First-principles data

crystal  space group  case  method  remark  mean electron mass [electron masses]
rhombohedral KLaSSe  R3m  -  PBEsol+U+SOC  -  0.64
SrPdF6  R-3  -  LDA  -  3.00
Ti4PdPtNi2Si4  Pm  -  r2SCAN  -  1.35
TaNbI6Br2  C2  -0.75% uniaxial strain along [010]  HSE06+D3  -  1.56
Cd3ZnTe2Se2  Cm  P1 order with 50% unlike pairs  r2SCAN  -  0.10
tetragonal La₅AgSe₈  I4̄  -  r2SCAN  -  0.75
C2HCl5  Pnma  +2.4% uniaxial strain along [001], other dimensions held  LDA  -  2.03
NiGeF4  Pmn21  -  PBEsol  doubtful  5.44